First-principles data

| Formula | System | Theory | Remark | ⁷⁵As nuclear quadrupole coupling constant [MHz] |
|---|---|---|---|---|
| zincblende gallium(III) arsenide | tin-for-arsenic substitution (SnAs), charge 0, spin 1/2, about C1 symmetry, nucleus: As with 4 Ga at 2.45 to 2.48 Å, 3.98 Å from the atom with the most spin | r2SCAN on HSE06 geometries | probably depends on the cell's size; sensitive to the k-mesh; rough, as it's sensitive to the k-mesh; the sign means little, as η is near 1 | -5.85 |